First-principles data

Task: estimate the r²SCAN+rVV10 result for B2H6 on Cl-terminated Si0.5Ge0.5(100)-(2×1), with one Cl per dimer atom (molecular adsorption, coverage 0.82 nm⁻²) (remark: one random arrangement of the alloy).
Answer: net Bader charge on the adsorbate -0.01 e and vacuum level shift on adsorption 0.01 eV

Task: estimate the optB88-vdW//r²SCAN+rVV10 result for the reaction BuNH2 → C4H10N* + H* (by N-H scission, opening one of the surface's Si-O bonds; BuNH2 = butylamine) on methylated amorphous SiO2 as a model for SiOCH, with 2.8 Si–CH3 nm⁻² and 1.4 OH nm⁻² (1.45 nm² periodic slab model) (remark: not checked against measurements; one patch of a glass that a learned potential made; the slab may have a lower form).
Answer: reaction energy (from the separated reactants to the adsorbed products) -0.68 eV

Task: estimate the r²SCAN+rVV10 result for a surface O atom (bonded to 3 Al, and to Al of the adsorbate; 0.2 Å below the adsorbate-free surface's top heavy atom; one of 3 alike) beside intact adsorbed AlMe2(OiPr) on bare α-Al2O3(0001) (coverage 0.73 per nm²) (remark: at best metastable, as a reacted form is lower).
Answer: shortest bond length O-Al 1.78 Å, longest bond length O-Al 2.01 Å and bond length O-Al (to the adsorbate) 1.91 Å

Q: What does DFT-LDA give for w-GaN:Gd with Gd at 50% of cation sites (fully relaxed, single Ga24Gd24N48 SQS) (remark: not checked against measurements)?
A: The longitudinal sound speed along c at open circuit is 5.26 km/s.

Q: What does r2SCAN meta-GGA give for interstitial O in amorphous In-Ga-Zn oxide (In:Ga:Zn = 5:1:3) (at a site where it rests at charge 0 as a peroxide ion, with O bonded to In at 2.15 Å, In at 2.15 Å, Ga at 2.33 Å, and O bonded to Ga at 1.91 Å, In at 2.51 Å) (remark: a learned potential made the glass; not checked against measurements, and a related check on crystals missed; a single hole may be bound too weakly; one site in one model)?
A: The effective correlation energy U is -0.30 eV.

Q: What does harmonic transition-state theory on rev-vdW-DF2 give for *SiH2Cl → *SiHCl + *H on Mo3Si(110) (Si-terminated) (remark: this method missed its lab check on barriers)?
A: The log10 of the forward rate constant in s⁻¹ (200 °C) is 12.1, the log10 of the forward rate constant in s⁻¹ (300 °C) is 12.3, the log10 of the forward rate constant in s⁻¹ (400 °C) is 12.5 and the log10 of the backward rate constant in s⁻¹ (300 °C, per site at unit coverages) is 13.1.

Q: What does RPBE//rev-vdW-DF2 give for the reaction AlClF* → AlCl* + F* on Al-terminated Al3Ti(110) (remark: this method puts whole depositions too far uphill)?
A: The reaction energy (each species adsorbed separately) is 0.46 eV.

Q: What does RPBE//r²SCAN+rVV10 give for the reaction O(surface) + F2(g) → 2 F(surface) + 1/2 O2(g) on restructured fluorinated (-111)-oriented monoclinic ZrO2 surface with F, after exchanging 1.5 × 10¹⁴ O atoms/cm² for 2 F apiece (in-plane supercell area: 1.33 nm2) (remark: not checked against measurements; a rebuilt layer, which a real surface needn't reach)?
A: The mean reaction energy (from zero up to this coverage) is -4.39 eV.

Task: estimate the rev-vdW-DF2 result for CH on W(110).
Answer: shortest bond from adsorbate C to surface W 2.08 Å and C-H bond length within the adsorbate 1.10 Å

Task: estimate the scalar-relativistic MP2 result for the isolated neutral Re–Hg diatomic system (lowest electronic state obtained, classical binary collision, repulsive part of the potential only, energy in the centre-of-mass frame) (remark: not checked against measurements; less sure, as one determinant describes the pair poorly).
Answer: momentum-transfer cross section (at 100 eV) 5.82 Å² and momentum-transfer cross section (at 300 eV) 3.81 Å²

Task: estimate the DD-r²SCAN result for N on O's site in β-Ga2O3 (C2/m) (on the O site with 3 Ga neighbours at a mean 1.91 Å, net spin 1 μB at charge +4 and 0 μB at charge +3) (remark: it has rearranged away from the named sites; the same atoms are lower as another defect; one charge is never the lowest (negative U); the spin is unsure).
Answer: mass-weighted displacement ΔQ between the charge states (+4/+3) 3.27 amu^½ Å and largest displacement of an atom between the charge states (+4/+3) 0.33 Å

Task: estimate the HSE06 hybrid DFT result for the complex formed by interstitial nitrogen and a hydrogen interstitial defect in AlN (charge +1, spin 1/2, about C1 symmetry, nucleus: N with 1 N at 1.34 Å and 2 Al at 1.85 to 1.86 Å, part of the defect and with the most spin).
Answer: isotropic ¹⁴N hyperfine coupling a 23.8 MHz, axial ¹⁴N hyperfine coupling b (A∥ = a + 2b) 34.1 MHz, quadrupole coupling eQVzz/h of ¹⁴N -4.97 MHz, field-gradient asymmetry η 0.13, net spin on the atom (in its Voronoi cell) 0.638 electrons and net s spin on the atom (in its PAW sphere) 0.016 electrons

Task: estimate the rev-vdW-DF2 result for CCHCCHO on Ru(10-15).
Answer: shortest bond from adsorbate C to surface Ru 1.97 Å, shortest bond from adsorbate O to surface Ru 2.06 Å, longest C-C bond length within the adsorbate 1.45 Å, C-H bond length within the adsorbate 1.10 Å and C-O bond length within the adsorbate 1.34 Å

Task: estimate the ωB97M-V//r²SCAN+rVV10 result for the etch step *Hf + *OH + HCl(g) → *Hf-Cl + H2O(g) (HCl turning OH into H2O; once the site has reacted with 1 HCl) on a-HfO2 surface, no adsorbates (in-plane supercell area: 1.19 nm2) (remark: not checked against measurements; a barrierless path may exist; one patch of a glass that a learned potential made).
Answer: activation barrier (from the adsorbed state) 0.65 eV, transition-state energy (relative to the separated reactants) 0.15 eV, reverse barrier (from the adsorbed products) 0.25 eV and overall barrier (largest rise from any state to a later one, desorption included) 0.66 eV

Task: estimate the r²SCAN-D4/SMD//B3LYP-D4 result for the aqueous cleavage of the Ga-O bond of Ga(OH)2(H2O)-OIn(OH)2(H2O) (a cluster model of an oxide of In, Ga, Zn or Sn, such as IGZO or ITO) by HF with H3O⁺ (route starting with metal binding of the new group, in 1 M pre-associated etchant with 3 extra explicit solvent waters) (remark: this method missed its lab check; the metal has fewer neighbors than in many solids, so may react far more easily than its film; the metal may hold too few waters; ωB97M-V's barriers on metals are below measured ones; forms with a further bridge, which can be much lower, were left out).
Answer: Gibbs energy barrier at 25 °C (largest rise from the reactants or any minimum reached first) 51.1 kJ/mol and log10 of the Eyring rate per bond in s⁻¹ (25 °C, 1 mol/L of preassociated etchant) 3.8

Q: What does DD-r²SCAN + one-dimensional multiphonon theory with HSE06 coupling give for interstitial H in Si2N2O (Cmc21) (net spin 1 μB at charge 0 and 0 μB at charge -1) (remark: one charge is never the lowest (negative U); one vibration describes it poorly; depends on where the coupling is taken; such values missed their lab check badly, and real capture can be far faster)?
A: The direct multiphonon capture cross-section at 300 K (electron capture at charge 0) is 4.7e-19 cm².

Q: What does rev-vdW-DF2 give for substitutional I at a site 3.8 Å below the Ir(100) surface (remark: the real surface reconstructs, unlike this one)?
A: The height of I above the clean surface's top atoms is -3.71 Å, the displacement of I from the lattice site is 0.05 Å, the distance from I to the nearest Ir is 2.80 Å, the Bader charge of I is 0.53 e and the largest displacement of a host atom is 0.12 Å.

Q: What does scalar-relativistic LDA give for the isolated neutral Al–Os diatomic system (head-on approach along the lowest potential curve found, at the stated c.m. energy) (remark: not checked against measurements)?
A: The distance of closest approach (at 300 eV) is 0.785 Å, the distance of closest approach (at 1000 eV) is 0.556 Å and the distance of closest approach (at 3000 eV) is 0.3877 Å.

Task: estimate the HSE06 hybrid DFT result for an O vacancy (charge +1; the missing O was bonded to 4 In; nearest metals In at 2.2 Å, In at 2.3 Å, In at 2.4 Å and In at 2.7 Å) in amorphous In-Ga-Zn-O (In:Ga:Zn = 10:1:1) (remark: not checked against measurements; a learned potential made the glass; it may ionize in a larger cell).
Answer: energy relative to the mean of the two neighbouring charge states (positive if this form is never stable) 1.09 eV

Q: What does HSE06 hybrid DFT give for a vacancy on the nitrogen sublattice in β-N4Si3 (charge +2, spin 1/2, on the N site with 3 Si at a mean 1.73 Å, about Cs symmetry, nucleus: Si with 3 N at 1.68 Å, with the most spin) (remark: this charge is never the stable one; the isotropic part lacks core polarization)?
A: The principal ²⁹Si hyperfine value (smallest in size) is -78.9 MHz, the principal ²⁹Si hyperfine value (middle in size) is -79.2 MHz and the principal ²⁹Si hyperfine value (largest in size) is -122 MHz.

Task: estimate the r2SCAN meta-GGA result for an O atom (bonded to 3 In and 1 Zn; 3.73 Å from the defect) at an O vacancy holding one H (charge +1; as H on metal; the missing O was bonded to 3 In and 1 Zn; nearest metals Zn at 2.2 Å, In at 2.2 Å, In at 2.3 Å, In at 2.3 Å and Zn at 3.4 Å) in non-crystalline In-Zn oxide of metal composition In:Zn = 2:1 (remark: such values missed their lab check; a learned potential made the glass; the sign means little, as η is near 1).
Answer: quadrupole coupling C_Q of ¹⁷O -1.08 MHz and field-gradient asymmetry η 0.98

Task: estimate the scalar-relativistic CCSD(T) result for an isolated pair of neutral Sc and Tl atoms (lowest electronic state found, relative to the separate atoms) (remark: not checked against measurements; lacks spin-orbit coupling, which matters here; less sure, as one determinant describes the pair poorly).
Answer: interaction energy (2 Å apart) 4.012 eV

Q: What does PBEsol on r²SCAN geometries give for interstitial Al in amorphous TiSi2O6 (defect charge +3, ensemble average over cells) (remark: not checked against measurements; a learned potential made the glass)?
A: The barrier to migrate 10 Å from its lowest site is 2.82 eV.

Task: estimate the rev-vdW-DF2 result for CH3C(CH)NC(CH3)O on Cu(111).
Answer: shortest bond from adsorbate C to surface Cu 1.98 Å, shortest bond from adsorbate N to surface Cu 2.00 Å, shortest bond from adsorbate O to surface Cu 2.01 Å, longest C-C bond length within the adsorbate 1.51 Å, longest C-N bond length within the adsorbate 1.39 Å and C-O bond length within the adsorbate 1.27 Å

Q: What does ωB97M-V//ωB97X-D3(BJ) give for gaseous AlH2F (name: fluorodihydridoaluminium)?
A: The Al 3p share of the extra electron's orbital in the relaxed anion is 66 %, the Al 3s share of the extra electron's orbital in the relaxed anion is 16 %, the H 1s share of the extra electron's orbital in the relaxed anion is 7 %, the share of the extra electron's orbital in the relaxed anion that lies outside the free atoms' occupied shells is 7 % and the root-mean-square radius of the extra electron's orbital in the relaxed anion is 2.2 Å.

Task: estimate the transition-state theory on HSE06-D3(BJ)//r²SCAN+rVV10 result for the reaction O-H* + MoO2Cl2 → O-MoO2Cl* + HCl on OH-terminated wz-CoO(0001), 5.7 bridge-bonded OH per nm², a model for cobalt's native oxide (1.40 nm² supercell, gas pressure 10 Pa) (remark: r2SCAN+rVV10 missed its lab check on sticking probabilities; a lower path may exist; a structure isn't fully relaxed; other bonds change too).
Answer: log10 of the reaction probability per collision (250 °C) 0.0

Q: What does r²SCAN+rVV10 give for the band of the rock of CH3 bonded to Si (mixed with the antisymmetric Si-C stretch of CH3 bonded to Si; the 2nd highest in wavenumber of 3 such; 2 modes per cell) at the reacting site after the step SiMe3Cl → SiMe3* + Cl* on pristine Si(100) in the p(2×2) asymmetric-dimer structure (slab model with a cell area of 1.2 nm²) (remark: the product may have lower forms)?
A: The share of the named motion in the band is 56 %.

Q: What does scalar-relativistic r²SCAN give for the isolated neutral N–Zr diatomic system (lowest-energy electronic solution found, classical scattering integral over the repulsive part of the pair potential, N impact on Zr at rest, energy as E_lab) (remark: not checked against measurements)?
A: The nuclear stopping cross section (at 115 eV) is 66.5 eV Å², the nuclear stopping cross section (at 346 eV) is 122 eV Å², the nuclear stopping cross section (at 1154 eV) is 194 eV Å² and the nuclear stopping cross section (at 3461 eV) is 257 eV Å².

Q: What does r²SCAN+rVV10 give for the etch step *MoBr + *Br → MoBr2(g) (the Mo is an adatom, and takes Br from the terrace) on Mo(110) with 3.6×10¹⁴ Br/cm² on its terrace (in-plane supercell area: 1.12 nm2) (remark: not checked against measurements)?
A: The activation barrier is 0.30 eV and the reverse barrier (from the adsorbed products) is 0.27 eV.

Task: estimate the a mean-field microkinetic model on optB88-vdW//rev-vdW-DF2 (worse than guessing on published processes) result for thermal ALD of Rh on Rh(211) from Rh(C2H4)2Cp, then N2H4 (doses: 10 Pa for 2 s then 100 Pa for 10 s, with 5 s purges) (remark: this model missed its lab check; every site acts as a step edge in the model; the precursor already loosens a ligand as it lands; the model has no sink for the precursor's carbon, so any that stays limits growth; no growth of Rh, with solid C favoured; that may be false, as this functional puts deposition too far uphill).
Answer: net Rh growth per cycle (200 °C) 0.00 atoms/nm²

Task: estimate the r²SCAN+rVV10 result for ML AlS (GaSe prototype) atop polar ML α-In2Se3 (2×2 on √3×√3 cells, rotated by 30°, the polar layer strained to fit, the polar layer's dipole towards GaSe-type AlS, which lies on its fourfold side) (remark: not checked against measurements).
Answer: valence band maximum relative to the vacuum above (at 0.53 of the way from Γ to K in the supercell's folded zone) -5.433 eV, share of the valence band maximum on layer 1 from the bottom 100 %, share of the valence band maximum on layer 2 from the bottom 0.00 %, conduction band minimum relative to the vacuum above (at Γ in the supercell's folded zone) -4.286 eV, share of the conduction band minimum on layer 1 from the bottom 97 % and share of the conduction band minimum on layer 2 from the bottom 3 %

Q: What does r²SCAN+rVV10 give for rutile TiO2 with 1 Be for Ti and 1 O vacancy in 8 formula units (lowest arrangement found, stress-free, space group P1) (remark: not checked against measurements)?
A: The effective coordination number of Ti is 5.3, the largest displacement of Ti from its ideal site is 0.36 Å and the largest displacement of O from its ideal site is 0.17 Å.